Simulation summary

DD-PBE0 on HSE06 geometries run on alpha-Al2O3 [R-3c], Ca on Al's site next to Hf on Al's site, charge -1, spin 1/2, about C3 symmetry finished: total net spin on aluminum atoms = 0.02 electrons, total net spin on calcium atoms = 0.06 electrons, total net spin on hafnium atoms = 0.62 electrons, total net spin on oxygen atoms = 0.30 electrons
DD-PBE0 on HSE06 geometries run on wurtzite AlN [P63mc], B on Al's site next to interstitial N, charge 0, spin 1/2, about Cs symmetry finished: total net spin on aluminum atoms = 0.06 electrons, total net spin on boron atoms = 0.00 electrons, total net spin on nitrogen atoms = 0.95 electrons